NiZnAl4 in P4/nbm by DFT-r2SCAN => net magnetic moment μ 0.00 μB/atom
AuPd$_2$Ra$_2$ in Cmce, orthorhombic by DFT-r2SCAN => net magnetic moment μ 0.00 μB/atom